Calculated properties

According to r²SCAN, Sn₈Ni (P6̄2m) has a calculated density of 7.280 g cm⁻³, a mean nearest-neighbour distance of 2.882 Å, a lattice constant a of 8.154 Å, a length of lattice vector c of 3.994 Å and a mean distance between the nickel site and the 9 closest atoms of 2.772 Å. At the mBEEF level, CrCo5 (P4/mmm) shows a net magnetic moment μ of 1.32 μB per atom. According to mBEEF, Cr7Ge (Pm-3) (+1% biaxial strain in the (111) plane) has an electronic density of states near the Fermi level (within about 0.2 eV) of 0.772 states/eV per atom. At the LDA level, AlPt₂Mg (P4/mmm) (uniaxially strained by +1% along [001]) shows an electronic density of states near the Fermi level (within about 0.2 eV) of 0.284 states/eV per atom, an average v_F of 7.449 10⁵ m/s, a total energy per atom referenced to zero strain of 0.401 meV atom⁻¹ and an axial stress under uniaxial loading (tensile positive) of 1.315 GPa.